Calculated properties

- the aqueous cleavage of the In-As bond of In(OH)2(H2O)-AsH2 (a cluster model of InAs) by HF, no further explicit waters, etchant at 1 mol/L, a path on which the metal first binds the new group: ωB97M-V/SMD//B3LYP-D4 (remark: this method missed its lab check; the metal has fewer neighbors than in many solids, so may react far more easily than its film; the metal may hold too few waters; ωB97M-V's barriers on metals are below measured ones) overall free-energy barrier ΔG‡ (25 °C, largest climb from the reactants or any earlier minimum, even an off-pathway one) 118.8 kJ/mol, log10(k_Eyring/s⁻¹) per bond at 25 °C with 1 mol/L etchant -8.0
- the aqueous cleavage of the Si-H bond of Si(OSiH3)(SiH3)2-H (a cluster model of silicon's native oxide) by acid hydrolysis with H3O⁺, 3 further explicit waters, etchant at 1 mol/L, direct path with no adduct: LC-ωPBE-D3(BJ)/SMD//B3LYP-D4 (remark: this method missed its lab check; a structure keeps a stray imaginary mode; probably too high, as the hydronium must stay beside the bond) Gibbs free energy of activation for Si–O bond formation, Si–H bond cleavage and 3 H transfers at 25 °C relative to the separated reactants 128.7 kJ/mol
- SiCl2I2 on Si-terminated HfSi(210) (b < c < a setting): r²SCAN+rVV10//rev-vdW-DF2 (remark: the same calculation in rev-vdW-DF2 missed its lab check on binding energies; a pose with a barely broken bond is lower; some starts fell apart, so it may be short-lived) harmonic ΔG_ads at 200 °C, 10 Pa -0.89 eV, harmonic ΔG_ads at 300 °C, 10 Pa -0.62 eV, harmonic ΔG_ads at 400 °C, 10 Pa -0.36 eV
- monoclinic HfO2 [P21/c], W on Hf's site next to a vacancy of O, charge -2, spin 1, on the O site with 3 Hf at a mean 2.08 Å, about C1 symmetry, nucleus: W with 4 O at 2.06 to 2.18 Å and 2 Hf at 2.75 to 2.77 Å, part of the defect and with the most spin: HSE (remark: the ground state is unsure) atomic spin population (Voronoi partitioning) 1.304 electrons, s contribution to the site's PAW-sphere spin magnetisation 0.088 electrons, l = 1 component of the spin population in the atom's PAW sphere 0.004 electrons, integrated d spin density inside the atomic PAW sphere 1.100 electrons, atomic f spin population ρf (PAW sphere) 0.001 electrons
- reaction Ru(Me-amd)2(CO)2* → Ru(Me-amd)(CO)2* + Me-amd* on Ru(0001) precovered with 1.3 Me-amd per nm², 1.59 nm² cell, Me-amd: N,N'-dimethylacetamidinate: RPBE//rev-vdW-DF2 (remark: the search may have missed a lower arrangement of the layer; the clean surface was searched harder than the layer; it binds differently on the clean surface) difference in gas-referenced transition-state energy between the covered and clean surfaces (covered − clean) 1.08 eV
- hydroxylated β-Ga2O3(010), with 5.8 terminal OH and 5.8 bridging OH per nm², C atom (in C5H7O2; bonded to O and 2 C; one of 2 alike) of reacted acetylacetone (enol) (split into C5H7O2 (on Ga) and H (on O)), coverage 0.73 per nm²: HSE06 ΔSCF on r²SCAN+rVV10 geometries (remark: its lab check passed, but had no case like this; other products may be lower) C 1s BE (vs. E_vac of the adsorbate-free surface, one-point calibration to experiment) 292.35 eV
- 3/4-ML F-covered GaN(0001) (ML = one F per top Ga), etch step *GaF2 + HCl(g) → *GaF2-Cl + H (on 1 N), where Cl is shared with Ga and Ga (HCl splitting its H-Cl bond), in-plane supercell area: 1.05 nm2: r²SCAN+rVV10 (remark: other bonds change too; the polar slab has an unscreened field) ZPE correction to the reaction energy (separated reactants → product) 0.16 eV
- bare α-quartz SiO2(0001), closed by siloxane bridges, reaction SiH(NMe2)3 → SiH(NMe2)2* + NMe2* (dissociative adsorption), 1.44 nm² cell: HSE06-D3(BJ)//r²SCAN+rVV10 (remark: not checked against measurements; another bond may react more easily; may be largely strain) E(product) − E(separated reactants) 2.87 eV